Simulation summary

With PBE, we obtain for orthorhombic Al₄PAs₂Sb (space group Amm2) an E_f of -0.39 eV per atom.